DFT results

Compound  Space group  Case  Functional  Result
BaMgAgGa  #160  +2.4% [0001] uniaxial strain  DFT (PBEsol)  electronic density of states near the Fermi level (within about 0.2 eV) 0.637 states/eV per atom; average Fermi velocity 3.657 10⁵ m/s; applied uniaxial stress (σ > 0 for tension) 1.072 GPa
VRh  #51  -  HSEsol  calculated energy gap 0.00 eV